DFT-LDA run on CdGaAsS (#160) finished: hole effective mass (harmonic mean over directions) = 0.100 m_0, Hill shear modulus = 31.16 GPa, Young's modulus (Voigt–Reuss–Hill average) = 81.74 GPa, second-order elastic constant C11 = 119.3 GPa, second-order elastic constant C12 = 49.13 GPa
r2SCAN meta-GGA run on La3YAs4 (#65) finished: D_calc = 5.861 g/cm3, average distance from each atom to its closest neighbor = 3.028 Å, length of lattice vector a = 8.641 Å, length of lattice vector b = 12.22 Å, cell length c = 4.323 Å, ⟨d⟩ from the As site to its 6 NNs = 3.056 Å